- N2 Ta1 Y1 (R3̄m): HSE06 (remark: without LO-TO splitting) top zone-centre optical mode 551 1/cm